## NaCu2AsSe4 [I-42m], (001) surface
r²SCAN results
surface energy γ: 0.31 J m⁻²

## AlMo₃O₈ [#2], (101̄) facet
r²SCAN results
surface energy γ: 1.47 J m⁻²

## LiCu₂Zn₂Al₇ [#123], (100) facet
r²SCAN results
surface energy γ: 1.01 J m⁻²

## TaCoZn₂ [#225], (331) facet
r²SCAN results
remark: perhaps lowered by a distortion
surface energy γ: 1.19 J m⁻²

## BaPt₅Si [#123], (111) facet
GGA-PBEsol results
remark: perhaps lowered by a distortion
surface energy γ: 0.86 J m⁻²

## Ti₃Si [#194], (101̄1) facet
r²SCAN results
surface energy γ: 2.18 J m⁻²

## rock-salt MgSe [Fm-3m], (100) surface
r²SCAN results
surface energy γ: 0.40 J m⁻²

## Cr₃Tc₂C₄ [#194], (101̄3) facet, no spin
r²SCAN results
surface energy γ: 3.38 J m⁻²

## GaCr₂Te₄ [#227], (111) facet
r²SCAN results
remark: perhaps lowered by a distortion
surface energy γ: 0.41 J m⁻²

## Pt₄Ge₃Sb₂Te₃ [#146], (101̄1) facet
r2SCAN+rVV10 results
remark: may be polar
surface energy γ: 1.14 J m⁻²

## HfTiN2 [I41/amd], (001) surface
r²SCAN results
surface energy γ: 1.53 J m⁻²

## Hg₂In₄Sn₃ [#139], (105) facet
r²SCAN results
remark: perhaps lowered by a distortion
surface energy γ: 0.20 J m⁻²